RPBE at r2SCAN's lattice run on zinc-blende GaSb, Ga_Sb–H_i, charge -1, Cs but nearly C3v symmetry finished: minimum H-Ga bond distance at the defect in the 64-site cell with one k-point = 1.645 angstrom